DFT results

With mBJ, we obtain for NaCoO2 (#59) a magnetization M of 0.50 Bohr magnetons per atom.

With DFT (PBE), we obtain for ordered Sn1.5Ge1.5As4 (#166) a bulk modulus B0 of 53 GPa.

Calculations on Co4GeBi (#187) with DFT (PBE) yield a spin polarization around the Fermi energy of -40.56 % and a maximum spin magnetic moment on a single atom of 1.120 μB.

Calculations on alpha-Fe with PET-OMat-S (machine-learned potential) yield a shear modulus (VRH average) of 81.41 GPa, a Young's modulus E in the Hill approximation of 199.9 GPa, a c11 of 203.6 GPa, a c12 of 81.94 GPa, a c44 of 98.91 GPa and a Poisson's ratio (Voigt–Reuss–Hill average) of 0.228. In the lab, it shows a shear modulus of 84 GPa (α, bcc), a Young's modulus of 197 GPa (refined iron), a C11 of 233 GPa (bcc, single crystal, 298 K), a C12 of 146 GPa (α, 298 K), a C44 of 118 GPa (bcc, single crystal, 298 K) and a Poisson's ratio of 0.29 (α, 298 K).